Calculated properties

According to r2SCAN+rVV10, the reaction O-SiMe3* + SiH2Cl2 → O-SiH2Cl* + SiMe3Cl (inhibitor's displacement; following O-H* + SiMe3(NMe2) → O-SiMe3* + HNMe2; the grafted Si is bonded to one O of the surface) on silanol-terminated SiO2(101) in the α-cristobalite structure, αOH = 4.9 OH/nm² (single silanols only) (slab model with a 1.63 nm² lateral cell) (remark: other bonds change too) has a change in zero-point energy from the separated reactants to the separated products of 0.03 eV.
At the r2SCAN+rVV10 level, the etch step COF2(g) → COF (on 1 O and 2 Sr) + F (on 3 Sr and 1 Ti) (COF2 breaking its C-F bond) on adsorbate-free, SrO-terminated (001) slab of tetragonal SrTiO3 (periodic surface cell, 1.21 nm² in area) shows a ZPVE correction to ΔE_rxn (product relative to separated reactants) of 0.03 eV.